formula, system, method, remark, ¹⁷O QCC (C_Q) [MHz]
amorphous indium-zinc oxide (2:1 In:Zn), "O atom (bonded to 2 In and 2 Zn at 1.97 to 2.35 Å), defect-free, quenched sample 5", LAK on r2SCAN geometries, such values missed their lab check; a learned potential made the glass, 4.07